Computed values

Within PBEsol, In-doped wurtzite GaN with In on 16.7% of cation sites ((0001) film at +3% biaxial strain, one quasi-random Ga40In8N48 cell) (remark: not checked against measurements) is found to have a static k value perpendicular to the c-axis at fixed strain of 11.98 and a low-frequency dielectric constant for E ∥ c, clamped cell of 12.58.

cation-deficient wurtzite ZnO with 6.25% of cation sites vacant to compensate La on 12.5% of cation sites (stress-free, one quasi-random Zn39La6O48 cell) was studied in r2SCAN (remark: not checked against measurements), where its static k value perpendicular to the c-axis at fixed strain equals 12.67 and its low-frequency dielectric constant for E ∥ c, clamped cell equals 12.60.

Lu-doped wurtzite AlN with Lu on 8.33% of cation sites ((0001) film at +3% biaxial strain, one quasi-random Al44Lu4N48 cell) was studied in r2SCAN (remark: not checked against measurements), where its static k value perpendicular to the c-axis at fixed strain equals 8.81 and its low-frequency dielectric constant for E ∥ c, clamped cell equals 10.83.

AlN (wurtzite), In content 8.33% of all cation sites, adjacent basal planes filled in turn by In (stress-free, Al44In4N48 cell) was studied in r2SCAN+rVV10, where its static k value perpendicular to the c-axis at fixed strain equals 8.10 and its low-frequency dielectric constant for E ∥ c, clamped cell equals 9.40.

Within PBEsol, anion-substituted wurtzite Al0.75Sc0.25N with 2.08 C and 2.08 O atoms per 100 anion sites (stress-free, one quasi-random Al36Sc12CN46O cell) is found to have a static k value perpendicular to the c-axis at fixed strain of 9.62 and a low-frequency dielectric constant for E ∥ c, clamped cell of 13.80.

La-doped wurtzite Al0.67Sc0.33N with La on 16.7% of cation sites ((0001) film at -3% biaxial strain, one quasi-random Al24Sc16La8N48 cell) was studied in r2SCAN (remark: not checked against measurements), where its static k value perpendicular to the c-axis at fixed strain equals 14.32 and its low-frequency dielectric constant for E ∥ c, clamped cell equals 16.74.

Mg-doped wurtzite ZnO with Mg on 66.7% of cation sites (stress-free, one quasi-random Mg32Zn16O48 cell) was studied in PBEsol (remark: not checked against measurements), where its static k value perpendicular to the c-axis at fixed strain equals 6.68 and its low-frequency dielectric constant for E ∥ c, clamped cell equals 7.95.

Within LDA, wurtzite AlN co-doped with 25% Mg and 25% Hf on the cation sublattice, with the dopants restricted to every other basal plane (stress-free, Al24Mg12Hf12N48 cell) is found to have a static k value perpendicular to the c-axis at fixed strain of 10.10 and a low-frequency dielectric constant for E ∥ c, clamped cell of 12.50.